{"formula": "Zn on Ti's site in amorphous Ti42C17N41", "case": "mean over sites", "xc": "RPBE on r2SCAN geometries", "remark": "not checked against measurements; a learned potential made the glass; some hops differ from the host atom's; sites were chosen for an easy hop of the host's atom", "defect-pair binding energy with a neighbouring V_Ti (positive: attractive, negative: repulsive) [eV]": 0.22}
{"formula": "P-for-Ti substitution in amorphous Ti₃₅Al₁₅N₅₀", "case": "site average", "xc": "DFT-r2SCAN", "remark": "not checked against measurements; a learned potential made the glass; some hops don't start from their lowest state; some hops differ from the host atom's; only 2 sites gave a value; sites were chosen for an easy hop of the host's atom", "defect-pair binding energy with a neighbouring V_Ti (positive: attractive, negative: repulsive) [eV]": 0.04, "vacancy-hop activation energy relative to Ti self-diffusion (migration barrier difference minus binding energy) [eV]": -0.16}
{"formula": "Li-for-Ti substitution in amorphous Ti₄₂C₁₇N₄₁", "case": "site average", "xc": "PBEsol on r2SCAN geometries", "remark": "not checked against measurements; a learned potential made the glass; only 1 site gave a value; sites were chosen for an easy hop of the host's atom", "defect-pair binding energy with a neighbouring V_Ti (positive: attractive, negative: repulsive) [eV]": 0.36, "vacancy-hop activation energy relative to Ti self-diffusion (migration barrier difference minus binding energy) [eV]": -1.14}
{"formula": "Ge-for-Ti substitution in amorphous Ti₃₅Al₁₅N₅₀", "case": "site average", "xc": "DFT-r2SCAN", "remark": "not checked against measurements; a learned potential made the glass; some hops don't start from their lowest state; only 2 sites gave a value; sites were chosen for an easy hop of the host's atom", "defect-pair binding energy with a neighbouring V_Ti (positive: attractive, negative: repulsive) [eV]": 0.41, "vacancy-hop activation energy relative to Ti self-diffusion (migration barrier difference minus binding energy) [eV]": -0.65}
{"formula": "Zr-for-Ti substitution in amorphous Ti₄₇N₃₃O₂₀", "case": "site average", "xc": "DFT-r2SCAN", "remark": "not checked against measurements; a learned potential made the glass; sites were chosen for an easy hop of the host's atom", "defect-pair binding energy with a neighbouring V_Ti (positive: attractive, negative: repulsive) [eV]": 0.26, "migration energy for exchange with a neighbouring Ti vacancy [eV]": 0.82, "vacancy-hop activation energy relative to Ti self-diffusion (migration barrier difference minus binding energy) [eV]": -0.36}
{"formula": "B-for-Ti substitution in amorphous Ti₃₈B₂₅N₃₇", "case": "site average", "xc": "PBEsol on r2SCAN geometries", "remark": "not checked against measurements; a learned potential made the glass; some hops don't start from their lowest state; some hops differ from the host atom's; sites were chosen for an easy hop of the host's atom", "defect-pair binding energy with a neighbouring V_Ti (positive: attractive, negative: repulsive) [eV]": 0.38, "vacancy-hop activation energy relative to Ti self-diffusion (migration barrier difference minus binding energy) [eV]": -0.68}